- MnFe₂IrB₂ (space group No. 109), (1 1 2)-oriented surface: r2SCAN meta-GGA surface energy 2.21 J/m²
- FeBeSi (space group Pnma), (013) surface, no spin: r2SCAN meta-GGA surface energy 2.63 J/m²
- VCrCo2Si2 (space group P21/m), (112) surface: r2SCAN meta-GGA surface energy 2.29 J/m²
- HfTaOs₄Al₂ (space group No. 123), (0 0 1)-oriented surface: r2SCAN meta-GGA surface energy 3.11 J/m²
- BaMnO₃ (space group No. 187), (20-21)-oriented surface: r2SCAN meta-GGA (remark: may be polar) surface energy 1.10 J/m²
- MnSbO(BO₃) (space group No. 62), (1 0 0)-oriented surface: r2SCAN+U surface energy 0.61 J/m²
- naquite (FeSi), (2 2 1)-oriented surface: r2SCAN meta-GGA surface energy 2.22 J/m²
- MgCrAs (space group No. 129), (1 1 1)-oriented surface: r2SCAN meta-GGA surface energy 0.80 J/m²